- GdAlNb2O6(133) surface in #5: r²SCAN (remark: may be polar) E_surf 1.6 J/m2
- CsAgSe(100) surface in #63: r2SCAN+rVV10 E_surf 0.2 J/m2
- MnTi2O5 in Cmcm, (023) surface: r2SCAN+U E_surf 0.8 J/m2
- Ru3RhSi4(100) surface in #229: r²SCAN E_surf 1.2 J/m2
- Ca5Hg7O12(001) surface in #15: r²SCAN E_surf 0.5 J/m2
- RbAsCl6 in F-43m, (331) surface: r2SCAN+rVV10 E_surf 0.1 J/m2
- Cs2CdGeTe4(012) surface in #29: r2SCAN+rVV10 E_surf 0.3 J/m2
- Ba3P in C2/m, (021) surface: LDA E_surf 0.4 J/m2
- FeAl3(112) surface in #136, spin polarisation off: r²SCAN (remark: may be polar) E_surf 2.0 J/m2
- SnO(010) surface in #31: r2SCAN+rVV10 E_surf 0.2 J/m2
- SiCO4 in I-4, (112) surface: r2SCAN+rVV10 E_surf 1.3 J/m2
- Hg2WO4 in C2/c, (24-1) surface: r²SCAN E_surf 0.3 J/m2
- Mn2OsN(10-10) surface in #187, spin polarisation off: r²SCAN E_surf 3.4 J/m2
- GaGeCN in R3m, (01-18) surface: r²SCAN E_surf 2.4 J/m2
- Ca2Lu2TaN5(010) surface in #5: r²SCAN (remark: may be polar) E_surf 1.2 J/m2
- In2W3O12 in Pm, (012) surface: r²SCAN E_surf 0.4 J/m2